[ωB97X-D3(BJ)] gas-phase ligand exchange Ga(CH3)3 + Al(N(CH3)2)3 → Ga(N(CH3)2)(CH3)2 + Al(N(CH3)2)2(CH3): r(Ga–C) of the reacting bond in the first reactant = 1.97 angstrom, Mayer bond order of the reacting Ga-C bond in the first reactant = 1.03, q(Ga) (Hirshfeld, reactant 1) = 0.52 e, reacting Al-N bond distance in reactant 2 = 1.78 angstrom, Mayer bond index for the Al-N bond that reacts in the second reactant = 1.11, charge on the aluminum centre in the second reactant by Hirshfeld partitioning = 0.58 e